DFT results

A phosphorus substitutional on sulfur (P_S) in mercury zinc beryllium sulfide HgZn₂Be₂S₅ (#13) was studied in the study of a defect (r2SCAN+rVV10, along one configuration coordinate), where its Huang-Rhys factor of the defect equals 13.7 and its acceptor-related photoluminescence bandwidth (room temperature) equals 0.40 eV.
A nitrogen substitutional on oxygen (N_O) in LiBi₃SiO₇ (#173) was studied in the study of a defect (r2SCAN, along one configuration coordinate), where its Huang-Rhys factor of the defect equals 16.8.
Within the study of a defect (r2SCAN+rVV10, along one configuration coordinate), a boron substitutional on carbon (B_C) in tetrafluoroethene (#14) is found to have a Huang-Rhys factor of the defect of 3.6 and an acceptor-related photoluminescence bandwidth (room temperature) of 0.83 eV.
A silicon substitutional on phosphorus (Si_P) in silver indium diphosphate (#14) was studied in the study of a defect (r2SCAN, along one configuration coordinate), where its Huang-Rhys factor of the defect equals 15.0 and its acceptor-related photoluminescence bandwidth (room temperature) equals 0.68 eV.
A rubidium substitutional on strontium (Rb_Sr) in strontium oxide SrO₃ (#41) was studied in the study of a defect (r2SCAN, along one configuration coordinate), where its Huang-Rhys factor of the defect equals 13.5 and its acceptor-related photoluminescence bandwidth (room temperature) equals 0.79 eV.
P on S's site in RbZn3GaS5 (C2) was studied in the study of a defect (r2SCAN, along one configuration coordinate), where its Huang-Rhys factor of the defect equals 13.1.
Within the study of a defect (r2SCAN+rVV10, along one configuration coordinate), B on C's site in Co4GeC13O13 (P-1) is found to have a Huang-Rhys factor of the defect of 3.6 and an acceptor-related photoluminescence bandwidth (room temperature) of 0.48 eV.
Within the study of a defect (r2SCAN+rVV10, along one configuration coordinate), a selenium substitutional on bromine (Se_Br) in copper(I) tetrabromoaluminate (#112) is found to have a Huang-Rhys factor of the defect of 6.0.
Within the study of a defect (r2SCAN, along one configuration coordinate), Ni on Cu's site in NaCuHgHfO4 (P-1) is found to have a Huang-Rhys factor of the defect of 31.2.
A sodium substitutional on calcium (Na_Ca) in K₃Ca₁₂Bi₄Se₃Br₉ (#155) was studied in the study of a defect (r2SCAN, along one configuration coordinate), where its Huang-Rhys factor of the defect equals 18.6 and its acceptor-related photoluminescence bandwidth (room temperature) equals 0.37 eV.
P on S's site in SrCuZnGaS4 (I-4) was studied in the study of a defect (r2SCAN, along one configuration coordinate), where its Huang-Rhys factor of the defect equals 12.1 and its acceptor-related photoluminescence bandwidth (room temperature) equals 0.27 eV.
N on O's site in Sc4Ti3O12 (P-1) was studied in the study of a defect (r2SCAN, along one configuration coordinate), where its Huang-Rhys factor of the defect equals 18.5 and its acceptor-related photoluminescence bandwidth (room temperature) equals 0.68 eV.